α-Al2O3 (space group R-3c), Mg on Al's site next to a vacancy of Al, charge -1, spin 1/2, about C1 symmetry, nucleus: Al with 6 O at 1.76 to 2.08 Å, 1.92 Å from the atom with the most spin | DD-PBE0 on HSE06 geometries (remark: the ground state is unsure) | aluminum-27 nuclear quadrupole coupling eQV_zz/h -4.80 MHz | site spin magnetisation (Voronoi-cell integration) -0.006 electrons